Simulation summary

LaHfAu2Ga2 (P-6m2) by MACE-MPA-0 (machine-learned potential) -> bulk modulus B$_{0}$ 93 GPa
β-gallium nitride, neutral point defect V$_{\mathrm{Ga}}$, 32-atom supercell by DFT-LDA -> theoretical largest energy gap near the Fermi level 1.518 eV, theoretical E$_{LUMO}$ − E$_{HOMO}$ 0.189 eV [experiment: undoped GaN (sphalerite, F-43m): band gap = 3.27 eV]